Ti2W2C3 [C2/m], (001) surface, 5.1 Å film by HISS => work function 4.3 eV
Ti$_2$Ge [I4/mmm], (001) face, 21.4 Å thick by DFT (r2SCAN) => average DOS within approximately ±0.2 eV of the Fermi level 1.034 states/eV per atom
HgZn$_2$Te$_3$ [Imm2], (010) face, 13.2 Å thick by HISS+SOC => computed band gap 1.9 eV
beta-FeSO$_4$, gallium replacing iron ($\mathrm{Ga_{Fe}}$), site fraction 1/8 by r2SCAN+rVV10 => total spin moment per cell 27 μ_B, largest on-site spin moment 3.462 μ_B
VMo3Ga2C2 [P3m1], (11-20) surface, 4.5 Å film by DFT-PBEsol => γ$_{surf}$ 2.6 J m-2
Rh3Sn [Pm-3m] by PBEsol+DMFT => largest lasting magnetic moment of any d shell in the paramagnetic regime 0.090 μ_B, maximum equal-time d-shell moment 1.231 μ_B
CsSnF3 [Pnma], (010) surface, 9.0 Å film by DFT (LDA) => E$_{vac}$ − E$_{VBM}$ 5.6 eV
HfCo$_6$Ge$_4$Si$_2$ [P312], lead replacing germanium ($\mathrm{Pb_{Ge}}$) (site 1 of 3), site fraction 1/12 by DFT (LDA) (remark: doubtful: it includes the strain energy of another functional's geometry) => substitution energy 3.0 eV
SnSe, (110) film, thickness ≈ 8 Å by HSE03 => EA 3.8 eV
MgPt$_2$In [P4/mmm] by DFT (r2SCAN) => average DOS within approximately ±0.4 eV of the Fermi level 0.280 states/eV per atom
YIrGe [Pnma] by BEEF-vdW => average DOS within approximately ±0.4 eV of the Fermi level 0.439 states/eV per atom
HfTa2WC4 [R3m], V substituting for Hf (site 1 of 2), 16.7% V by DFT-PBEsol => average DOS within approximately ±0.4 eV of the Fermi level 0.315 states/eV per atom
Mo5RuIrAl [Pmm2] by HISS => average DOS within approximately ±0.4 eV of the Fermi level 0.388 states/eV per atom
pyrochlore La$_2$Sn$_2$O$_7$, bromine replacing oxygen ($\mathrm{Br_{O}}$) (next to 4 La), site fraction 1/28 by r2SCAN+D3(BJ)-ATM => substitution energy 9.0 eV
WMoSSe$_3$, sheet by DFT (LDA) (remark: doubtful) => EA 4.2 eV
Ga$_8$Te$_4$SeS$_3$ [Pm], neutral gallium vacancy ($\mathrm{V_{Ga}}$) (site 7 of 8), 32-atom supercell, referenced to the pure elements by rVV10 (remark: doubtful) => E$_f$ 1.8 eV